DFT results

| Compound | Space group | Theory | Remark | E$_{mix}$ (ref. Cu$_{2}$ZnSnS$_{4}$ and Ag$_{2}$ZnSnS$_{4}$, both Pmc21) [meV per atom] |
|---|---|---|---|---|
| Sn$_{2}$Zn$_{2}$AgCu$_{3}$S$_{8}$ | No. 1 | r2SCAN-L | doubtful: it includes the strain energy of another functional's geometry | 5.496 |
| SnZnAgCuS$_{4}$ | No. 4 | PET-OMat-S (machine-learned potential) | - | 2.175 |